Q: What does r2SCAN+rVV10+SOC give for the (010) surface plane of IrGaAl4 (I4_1/amd, no. 141) (4.2 Å film) (remark: doubtful: it includes the strain energy of another functional's geometry)?
A: The surface energy is 1.5 J/m2.

Task: estimate the HSE06 result for the (11-20) surface of SrMg2P2 (P-3m1) (10.7 Å film).
Answer: surface energy 0.9 J/m2

Q: What does HSE06 give for the (110) surface plane of Ru2Co3 (Immm, no. 71) (8.4 Å film) (remark: doubtful: it includes the strain energy of another functional's geometry)?
A: The surface energy is 2.3 J/m2.

Task: estimate the PBEsol result for the (101) surface plane of La3Ti2N6 (I4/mmm, no. 139) (7.7 Å film).
Answer: surface energy 1.2 J/m2

Q: What does PBEsol give for the (100) surface plane of Y4CSn2 (I4/mmm, no. 139) (11.8 Å film)?
A: The surface energy is 1.2 J/m2.

Q: What does LDA give for the (110) surface plane of FeNiZn2 (P4/mmm, no. 123) (3.7 Å film) (remark: doubtful: it includes the strain energy of another functional's geometry)?
A: The surface energy is 2.5 J/m2.

Task: estimate the LDA result for the (100) surface plane of ZrNi2Cu (I4/mmm, no. 139) (5.7 Å film) (remark: doubtful: it includes the strain energy of another functional's geometry).
Answer: surface energy 2.3 J/m2

Task: estimate the PET-OMat-S (machine-learned potential) result for the (100) surface of Zr2WSi2 (P4/mbm) (13.3 Å film).
Answer: surface energy 2.4 J/m2